DFT results

| Crystal | Case | Theory | Remark | Result |
|---|---|---|---|---|
| the first transition state in the aqueous oxidation of the Ge-Ge bond of GeH2(OH)-GeH3 (a cluster model of germanium) by H2O2 | 3 further explicit waters, etchant at 1 mol/L, multistep oxidation; at this point: Ge-O forms and 2 H transfers | ωB97M-V/SMD//B3LYP-D4 | - | Wiberg bond index of the Ge–Ge bond to the leaving group 0.95; IAO partial charge of the central Ge 0.68 e; IAO partial charge of the leaving germanium atom 0.22 e; Ge-O Wiberg bond order (forming bond) 0.34 |
| the intermediate in the aqueous oxidation of the Ge-Ge bond of Ge(OH)3-GeH3 (a cluster model of germanium) by peracetic acid | 3 further explicit waters, etchant at 1 mol/L, multistep oxidation; at this point: adduct | ωB97M-V/SMD//B3LYP-D4 | - | Wiberg bond index of the Ge–Ge bond to the leaving group 0.88; IAO partial charge of the central Ge 1.33 e; IAO partial charge of the leaving germanium atom 0.24 e |
| second transition state in the aqueous cleavage of the Ge-Ge bond of Ge(GeH3)(OH)2-GeH3 (a cluster model of germanium) by H2F3⁻ | 3 further explicit waters, etchant at 1 mol/L, associative path; at this point: Ge-Ge breaks | ωB97M-V/SMD//B3LYP-D4 | - | Wiberg bond index of the Ge–Ge bond to the leaving group 0.11; IAO partial charge of the central Ge 1.35 e; IAO partial charge of the leaving germanium atom -0.37 e |
| intermediate in the aqueous cleavage of the Ge-Ge bond of GeF3-GeH3 (a cluster model of germanium) by HF | 3 further explicit waters, etchant at 1 mol/L, associative path; at this point: adduct | ωB97M-V/SMD//B3LYP-D4 | - | Wiberg bond index of the Ge–Ge bond to the leaving group 0.90; IAO partial charge of the central Ge 1.48 e; IAO partial charge of the leaving germanium atom 0.31 e |
| third transition state in the aqueous cleavage of the Ge-Ge bond of GeF3-GeH3 (a cluster model of germanium) by F⁻ | 3 further explicit waters, etchant at 1 mol/L, associative path; at this point: Ge-Ge breaks and H transfer | ωB97M-V/SMD//B3LYP-D4 | - | Wiberg bond index of the Ge–Ge bond to the leaving group 0.07; IAO partial charge of the central Ge 1.89 e; IAO partial charge of the leaving germanium atom -0.40 e |
| transition state in the aqueous cleavage of the Ge-Ge bond of GeH2(GeH3)-GeH3 (a cluster model of germanium) by HF with acetic acid | 3 further explicit waters, etchant at 1 mol/L, its parts already together, direct path with no adduct; at this point: Ge-F forms, Ge-Ge breaks and 2 H transfers | ωB97M-V/SMD//B3LYP-D4 | - | Wiberg bond index of the Ge–Ge bond to the leaving group 0.08; IAO partial charge of the central Ge 0.70 e; IAO partial charge of the leaving germanium atom -0.22 e; Ge-F Wiberg bond order (forming bond) 0.53 |
| GeF3-GeH3 in water | dash indicates the target bond, before onset of attack | ωB97M-V/SMD//B3LYP-D4 | - | Wiberg bond index of the Ge–Ge bond to the leaving group 0.89; IAO partial charge of the central Ge 1.50 e; IAO partial charge of the leaving germanium atom 0.37 e; ε_HOMO -11.240 eV; energy of the lowest unoccupied molecular orbital (which may be diffuse) 0.566 eV |
| Ge(SiH3)2(OH)-GeH3 in water | dash indicates the target bond, before onset of attack | ωB97M-V/SMD//B3LYP-D4 | - | Wiberg bond index of the Ge–Ge bond to the leaving group 0.95; IAO partial charge of the central Ge 0.37 e; IAO partial charge of the leaving germanium atom 0.27 e; ε_HOMO -9.115 eV; energy of the lowest unoccupied molecular orbital (which may be diffuse) 0.834 eV |
| first intermediate in the aqueous cleavage of the Ge-Ge bond of Ge(OGeH3)3-GeH3 (a cluster model of germanium under its native oxide) by water | 3 further explicit waters, in pure water, associative path; at this point: adduct | ωB97M-V/SMD//B3LYP-D4 | - | Wiberg bond index of the Ge–Ge bond to the leaving group 0.88; IAO partial charge of the central Ge 1.31 e; IAO partial charge of the leaving germanium atom 0.22 e |
| intermediate in the aqueous oxidation of the Ge-Ge bond of Ge(GeH3)2F-GeH3 (a cluster model of germanium) by HO2⁻ | 3 further explicit waters, etchant at 1 mol/L, multistep oxidation; at this point: adduct | ωB97M-V/SMD//B3LYP-D4 | - | Wiberg bond index of the Ge–Ge bond to the leaving group 0.95; IAO partial charge of the central Ge 0.48 e; IAO partial charge of the leaving germanium atom 0.27 e; Wiberg bond index of the newly formed Ge–O bond 0.48 |
| second transition state in the aqueous cleavage of the Ge-Ge bond of GeHF2-GeH3 (a cluster model of germanium) by HF | 3 further explicit waters, etchant at 1 mol/L, associative path; at this point: Ge-Ge breaks | ωB97M-V/SMD//B3LYP-D4 | the vibrations don't confirm a saddle | Wiberg bond index of the Ge–Ge bond to the leaving group 0.07; IAO partial charge of the central Ge 1.68 e; IAO partial charge of the leaving germanium atom -0.35 e |
| the second transition state in the aqueous oxidation of the Ge-Ge bond of GeHF2-GeH3 (a cluster model of germanium) by H2O2 | 3 further explicit waters, etchant at 1 mol/L, multistep oxidation; at this point: Ge-O forms, Ge-Ge breaks, O-O breaks and H transfer | ωB97M-V/SMD//B3LYP-D4 | - | Wiberg bond index of the Ge–Ge bond to the leaving group 0.71; IAO partial charge of the central Ge 1.21 e; IAO partial charge of the leaving germanium atom 0.32 e |
| second transition state in the aqueous oxidation of the Ge-Ge bond of GeH2(OH)-GeH3 (a cluster model of germanium) by peracetic acid | 3 further explicit waters, etchant at 1 mol/L, multistep oxidation; at this point: Ge-O forms, Ge-Ge breaks, O-O breaks and 4 H transfers | ωB97M-V/SMD//B3LYP-D4 | probably too high, as this functional overestimates saddles with a long O-O bond | Wiberg bond index of the Ge–Ge bond to the leaving group 0.65; IAO partial charge of the central Ge 0.80 e; IAO partial charge of the leaving germanium atom 0.36 e |